HSE06 (partly with r2SCAN force constants) + 3- and 4-phonon and isotope scattering run on rhombohedral indium gallium zinc oxide (R3m), assuming an ordered atomic arrangement (remark: not checked against measurements; the real, disordered material conducts heat much less well) finished: ⟨τ_ph⁻¹⟩ (0.5 THz, 300 K) = 1.4 ns⁻¹, ⟨τ_ph⁻¹⟩ (1 THz, 300 K) = 7.7 ns⁻¹, ⟨τ_ph⁻¹⟩ (1.5 THz, 300 K) = 19 ns⁻¹, ⟨τ_ph⁻¹⟩ (2 THz, 300 K) = 32 ns⁻¹, ⟨τ_ph⁻¹⟩ (3 THz, 300 K) = 120 ns⁻¹, ⟨τ_ph⁻¹⟩ (4 THz, 300 K) = 170 ns⁻¹
PBEsol (partly with r2SCAN force constants) + 3- and 4-phonon and isotope scattering run on β-gallium(III) oxide (remark: not checked against measurements; the longest shear waves are probably too slow) finished: ⟨τ_ph⁻¹⟩ (1 THz, 300 K) = 17 ns⁻¹
PBEsol (partly with r2SCAN force constants) + 3- and 4-phonon and isotope scattering run on diamond cubic silicon (Fd-3m) (remark: not checked against measurements) finished: ⟨τ_ph⁻¹⟩ (1 THz, 300 K) = 1.1 ns⁻¹, ⟨τ_ph⁻¹⟩ (1.5 THz, 300 K) = 2.8 ns⁻¹, ⟨τ_ph⁻¹⟩ (2 THz, 300 K) = 6.3 ns⁻¹, ⟨τ_ph⁻¹⟩ (3 THz, 300 K) = 21 ns⁻¹, ⟨τ_ph⁻¹⟩ (4 THz, 300 K) = 66 ns⁻¹, ⟨τ_ph⁻¹⟩ (6 THz, 300 K) = 83 ns⁻¹
HSE06 (partly with r2SCAN force constants) + 3- and 4-phonon and isotope scattering run on cubic aluminum antimonide (remark: not checked against measurements) finished: ⟨τ_ph⁻¹⟩ (0.5 THz, 300 K) = 1.5 ns⁻¹, ⟨τ_ph⁻¹⟩ (1 THz, 300 K) = 2.6 ns⁻¹, ⟨τ_ph⁻¹⟩ (1.5 THz, 300 K) = 7.7 ns⁻¹, ⟨τ_ph⁻¹⟩ (2 THz, 300 K) = 17 ns⁻¹, ⟨τ_ph⁻¹⟩ (3 THz, 300 K) = 13 ns⁻¹